First-principles data

dimer-reconstructed Si(100)-(2×1) surface with each dimer atom capped by one F, etch step (*Si)2(*SiF)Si• + HBr(g) → (*Si)2(*SiF)SiBr + H(g) (the dangling bond taking Br from HBr), 1.18 nm² surface cell; transition-state theory on HSE06-D3(BJ)//r²SCAN+rVV10 (remark: this method missed its lab check on barriers; semilocal DFT tends to lower or remove radicals' barriers); log10 of the gas-surface reaction rate per open site in s⁻¹ at 1 Torr and 25 °C, gas phase as the initial state -1.4; log10 of the gas-surface reaction rate per open site in s⁻¹ at 1 Torr and 250 °C, gas phase as the initial state 1.0; log10 of the gas-surface reaction rate per open site in s⁻¹ at 1 Torr and 600 °C, gas phase as the initial state 2.4; log10 of the kinetic constant in s⁻¹ for the adsorbed molecule passing over the barrier at 25 °C 3.1; log10 of the kinetic constant in s⁻¹ for the adsorbed molecule passing over the barrier at 250 °C 7.5; log10 of the kinetic constant in s⁻¹ for the adsorbed molecule passing over the barrier at 600 °C 9.9
amorphous In2O3, In atom (bonded to 6 O at 2.08 to 2.54 Å), pristine structure from quench run 1; r2SCAN (remark: such values missed their lab check, which had only other elements; a learned potential made the glass; the sign means little, as η is near 1); quadrupole coupling constant C_Q of ¹¹⁵In 139 MHz; EFG tensor asymmetry 0.94
W4 on S-deficient monolayer MoS2 (freestanding, one S vacancy per 16 top S sites), putative global minimum, unreacted with the surface; PBEsol (remark: the same calculation in r2SCAN+rVV10 missed its lab check; rests on an intact structure that is metastable against reacting with the surface); formation energy per atom relative to the bulk metal 2.93 eV; average binding energy per atom of the supported cluster, free-atom reference (positive = bound) 6.21 eV
amorphous SiO2 with 4.1 OH/nm², reaction [C4H9O3P]H* + RuO4 → [C4H9O3P]ORuO2(OH)* at a full inhibitor layer of butylphosphonic acid (bound by BuPO3H2 + OH* → PC4H10O3* + H2O; 3.4 per nm²), 10 Pa gas pressure, 1.45 nm² cell; transition-state theory on optB88-vdW//r²SCAN+rVV10 (remark: not checked against measurements; one patch of a glass that a learned potential made; the slab has a lower form; with estimated vibrations); Arrhenius activation energy of the reaction from the adsorbed state at 250 °C 1.04 eV; base-10 logarithm of the unimolecular rate constant from the adsorbed state in s⁻¹ at 250 °C 2.3; decadic logarithm of the reverse reaction rate constant, k in s⁻¹, at 250 °C -1.6; log10 of the reaction probability per impingement at T = 250 °C -8.2
amorphous MoO3 surface bearing 4.1 OH groups per square nanometer, a model of the native oxide on Mo metal, HfCl4 adsorbed on a full inhibitor layer of (dimethylamino)trimethylsilane (bound by SiMe3(NMe2) + H* → SiC3H9* + C2H7N; 2.7 per nm²), 10 Pa gas pressure, 1.46 nm² cell; transition-state theory on optB88-vdW//r²SCAN+rVV10 (remark: not checked against measurements; one patch of a glass that a learned potential made; with estimated vibrations); log10 θ_eq of the intact molecule at 250 °C, neglecting reactions -3.7
(Y, Cl) co-doped rutile TiO2 with 2 Y replacing Ti and 2 Cl replacing O in 8 formula units, lowest arrangement found, stress-free, space group Imma, the ideal rutile cell's axes a ≤ b, single domain at 0 K and fixed strain; PBEsol (remark: the same calculation in r2SCAN+rVV10 missed its lab check; undoped rutile TiO2 comes out much too soft); average static dielectric constant 64.6; static dielectric tensor component ε_aa 76.0; b-axis static dielectric constant 76.0; total (ionic + electronic) dielectric constant in the c direction 41.9
a-InGaZnO (In:Ga:Zn = 3:2:1), O atom (bonded to 3 In and 1 Zn; to 2 In and 1 Zn without the defect; 3.59 Å from the defect) at an O vacancy (charge +2; the missing O was bonded to 4 In; nearest metals In at 2.4 Å, In at 2.6 Å, In at 2.6 Å, In at 2.7 Å and Ga at 3.8 Å); r2SCAN (remark: not checked against measurements; a learned potential made the glass; without the cell's charged background, about 0.2 eV higher per unit of positive charge; with the core hole its sign may differ); initial-state O 1s binding energy relative to the average for oxygen in the defect-free film 0.11 eV; defect-induced initial-state shift in the O 1s binding energy of the same atom 0.07 eV
monoclinic Ga2O3, S in an interstitial position, at the lowest point of the migration energy curve; HSE06 (remark: a rival form or path lies close; not checked against measurements); relaxation volume in charge state +2 with the Fermi level at the valence band maximum 21.5 Å3; Ω_rel for q = +2 with E_F at the conduction-band minimum 36.3 Å3
monoclinic HfO2 [P2_1/c, #14], F at the O position, O site with CN = 3, q = -1, defect conc. 1E20/cm3, excl. free-carrier scattering, direction-averaged; PBEsol (partly with r²SCAN force constants) + T-matrix and Boltzmann transport (remark: the same calculation in r2SCAN missed its lab check on dopants that give free carriers; the defect's scattering is probably a little low; the change in the bonds probably reaches beyond the atoms calculated; the host's anharmonic force constants fit less well than usual; sensitive to a small gap between the defect's levels); reduction in lattice thermal conductivity at 300 K 15 %; excess thermal resistivity at 300 K 14 m K/kW
NiSi [Pnma], free-standing 1.17 nm thick (010) film, 7 atomic layers, with 3.5 O atoms/nm² adsorbed in an ordered layer on the top face; RPBE on rescaled r²SCAN geometries; Fermi-level DOS normalized per conductor atom 0.371 states/(eV atom)
wurtzite GaN, Li at the Ga position, charge +1, spin 3/2, about Cs symmetry, nucleus: Li with 4 N at 1.95 to 2.20 Å, part of the defect, 2.13 Å from the atom with the most spin; PBEsol on HSE06 geometries (remark: a lower, rearranged state exists; the ground state is unsure); a_iso(⁷Li) -5.32 MHz; dipolar HFCC A_dip of ⁷Li (A∥ = A_iso + 2A_dip) -0.33 MHz; ⁷Li quadrupolar coupling constant C_Q 0.14 MHz; ∫(ρ↑ − ρ↓) dV over the atom's Voronoi cell 0.058 electrons
gas-phase dissociative electron attachment e⁻ + MoEtCl3 → MoEtCl2 + Cl⁻; ωB97M-V//ωB97X-D3(BJ) (remark: not checked against measurements); thermochemical threshold at 0 K 0.12 eV
the gas-phase reaction Se(iBu)2 → Se(iBu) + iBu; ωB97M-V//PBE0-D3(BJ); bond dissociation enthalpy (BDE) at 298 K 266.2 kJ/mol; Gibbs free energy of reaction at 298 K and 1 bar 206 kJ/mol; Gibbs free energy of reaction at 500 K and 1 bar 163 kJ/mol; Gibbs free energy of reaction at 700 K and 1 bar 119 kJ/mol
amorphous Al2O3 with 7.2 F per nm², reaction F* + RuO4 → RuO4F* (bound by one of its O in the place of that F), 1.11 nm² cell, gas at 10 Pa; transition-state theory on rev-vdW-DF2//r²SCAN+rVV10 (remark: this method missed its lab check on sticking probabilities; one patch of a glass that a learned potential made; the product can fall back, so it assumes a further step that takes 1 s; the slab has a lower form); log10 of the site-normalized net reaction rate in s⁻¹ at 150 °C, with competing channels neglected -14.0; log10 of the site-normalized net reaction rate in s⁻¹ at 250 °C, with competing channels neglected -13.8; log10 of the site-normalized net reaction rate in s⁻¹ at 350 °C, with competing channels neglected -13.6; log10 of the site-normalized net reaction rate in s⁻¹ at 450 °C, with competing channels neglected -13.5
SiCl overlayer on W(110), surface cell area 1.14 nm²; RPBE//rev-vdW-DF2 (remark: a forced packing, past saturation); coverage-dependent average formation energy per adsorbate, θ = 12.3 nm⁻², relative to SiH4, HCl and H2 in the gas phase -0.72 eV; coverage-dependent average formation energy per adsorbate, θ = 14.1 nm⁻², relative to SiH4, HCl and H2 in the gas phase 0.10 eV
ordered Hf0.5Zr0.5O2 [Pc, #7], N in an interstitial position, ordered alloy, ground-state structure in each charge state; HSE06 (remark: the supercell may bias an open shell's anisotropy; not checked against measurements); slope of the defect formation energy versus biaxial strain in the (001) plane (tensile positive) for charge state 0 -67 meV/%; formation energy change per unit tensile strain under [100] uniaxial stress, defect charge 0 -33 meV/%
clean Ru(0001), C atom (bonded to H, 2 C and Ru; one of 4 alike) of intact adsorbed tricarbonyl(1,3-cyclohexadiene)ruthenium, coverage = 0.99/nm2; r²SCAN ΔSCF on r²SCAN+rVV10 geometries (remark: not checked against measurements; at best metastable, as a reacted form is lower; a charge-transfer final state, so the main line may lie higher); core-level C 1s binding-energy shift (relative to C bonded to H, 2 C and Ru in gaseous Ru(chd)(CO)3, 1.43, 1.51 and 2.22 Å from its heavy neighbours, after adding the adsorbate-free surface's work function) -1.16 eV; final-state (screening) part of the C 1s shift (relative to C bonded to H, 2 C and Ru in gaseous Ru(chd)(CO)3, 1.43, 1.51 and 2.22 Å from its heavy neighbours, after adding the adsorbate-free surface's work function) -2.02 eV
gas-phase EI fragmentation pathway PH2(NH2) + e⁻ → PH(NH2) + H⁺ + 2e⁻; r²SCAN-D4//ωB97X-D3(BJ) (remark: not checked against measurements; a structure keeps a stray imaginary mode); thermochemical threshold at 0 K 16.63 eV
InGaZnO4 in a low-density amorphous state at 5.24 g/cm³, Zn atom (bonded to 4 O at 1.94 to 2.04 Å), pristine structure from quench run 7; LAK on r²SCAN geometries (remark: such values missed their lab check; a learned potential made the glass); ⁶⁷Zn quadrupole coupling constant (C_Q) -8.8 MHz
ferroelectric o-phase (Pca21) Hf0.5Zr0.5O2 (001) layer between two grounded Ti-terminated TiN (111) contacts, 8 cation planes thick, ordered alloy, rock-salt TiN strained to fit the film, abrupt single-domain model, polarization counted from cubic fluorite, with Ti in place of all the outermost cations at its top interface, polarized toward the top interface; TASK on r²SCAN+rVV10 geometries (remark: not checked against measurements; sensitive to spin; the film became distorted at an interface; the reference film became distorted at an interface); change in electron barrier height at the top interface relative to the stoichiometric interface 0.05 eV
interstitial O in amorphous In-Ga-Zn oxide (In:Ga:Zn = 4:1:1), charge -1, with O bonded to Ga at 1.99 Å, In at 2.18 Å, In at 2.25 Å; r2SCAN (remark: a learned potential made the glass); Bader charge on that O atom -0.97 e
β-Si3N4, In at the Si position, each chemical potential set to the energy per atom of the pure element; r²SCAN with HSE06 band edges (remark: not converged with the cell's size; not checked against measurements); formation energy for E_F in the middle of the band gap 4.00 eV; most stable charge state with the Fermi level at midgap -1 e
a-In-Ga-Zn-O (In:Ga:Zn = 5:1:3) containing an O_i defect, at a site where it rests at charge 0 as a peroxide ion, with O bonded to Ga at 1.87 Å, In at 2.20 Å, and O bonded to Zn at 1.98 Å, Zn at 2.07 Å, Fermi level at the conduction band minimum, against ½O2; HSE06 (remark: a learned potential made the glass; not checked against measurements, and a related check on crystals missed; a single hole may be bound too weakly; one site in one model); formation energy at charge -1 0.89 eV
MoO(PhEt) adsorbed on Mo(110), PhEt: ethylbenzene; RPBE//rev-vdW-DF2 (remark: the same calculation in rev-vdW-DF2 missed its lab check); formation energy taking Mo(s), CH4(g), H2O(g) and H2(g) as the reference states 7.64 eV
arsenic-doped SnO2 (space group P42/mnm) with 4.17% of the tin substituted (1.1×10²¹ dopant atoms/cm³), non-SOC calculation, ordered array of neutral impurities, host at its undoped r2SCAN lattice constants; HSE06 on r²SCAN geometries (remark: this method missed its lab check); calculated electron-induced band gap change in the pristine host (jellium model, equal carrier density) -0.113 eV; optical band gap widening (undoped host, same electron concentration, jellium background) 1.437 eV; conductivity effective mass of the undoped host with an equal electron concentration in jellium 0.377 m_e; bare plasma energy of the jellium-doped host at the same electron density 2.05 eV
Zr-alloyed BaTiO3 perovskite with 2 Zr on the Ti sublattice per 8 formula units, 1 SQS cell, stress = 0; r²SCAN+rVV10 (remark: not checked against measurements); excess energy over a mechanical mixture of 0.75 perovskite BaTiO3 and 0.25 perovskite BaZrO3 17.6 meV per formula unit
LiCu2Si [Fm-3m, #225], r2SCAN-optimized geometry; PBEsol; ballistic conductance per unit area across the (001) plane 0.822 ×10¹⁵ S/m²; ballistic conductance per unit area across the (110) plane 0.819 ×10¹⁵ S/m²; ballistic conductance per unit area across the (111) plane 0.840 ×10¹⁵ S/m²
the gas-phase dissociative electron attachment e⁻ + Si(OMe)(OEt) → Si(OEt)⁻ + OCH3; CCSD(T)//ωB97X-D3(BJ) (remark: not checked against measurements); thermochemical threshold at 0 K 4.37 eV
gaseous Ir(CO)(N2), name: carbonyl(dinitrogen)iridium; ωB97M-V//ωB97X-D3(BJ); energy of the optimised cation relative to the vertically ionised molecule -0.10 eV; anion relaxation energy (E_relaxed − E_neutral geometry) -0.18 eV
layer of (100)-oriented o-Hf0.5Zr0.5O2 with an amorphous SiO2 underlayer, Si atom (bonded to 4 O at 1.60 to 1.68 Å; 2.3 Å from the defect's centre; 2.9 Å into the amorphous SiO2 from the interface) at an O vacancy (charge +2; 4.6 Å into the amorphous SiO2 from the interface) in a stack; r²SCAN ΔSCF on HSE06 geometries (remark: atoms' shifts narrowly missed their lab check; one small model of the interface; the alloy is an ordered stand-in; atoms move off their sites; the frozen core made Si's shifts 12% too large in test molecules); ΔBE(Si 2p) vs. the interior mean of defect-free amorphous SiO2 0.56 eV
one Au adatom on free-standing monolayer 1H-MoS2 with a pore made by emptying the three S columns around one ring, adsorbed state, 75-atom supercell of the sheet; HSE06+rVV10 on r²SCAN+rVV10 geometries; energy of the highest occupied state referenced to the atom-side vacuum level -5.86 eV; LUMO energy relative to the vacuum level on the atom's side -5.12 eV
the reaction H2O* → OH* + H* on Ir(111) precovered with 9.7 O per nm², 1.03 nm² cell; RPBE//rev-vdW-DF2 (remark: the layer rearranges into a higher form than its reference, and a lower one may exist; the search may have missed a lower arrangement of the layer; the reactant is unbound in this method, so this means little); activation energy (E_a) relative to the adsorbed reactant state 1.35 eV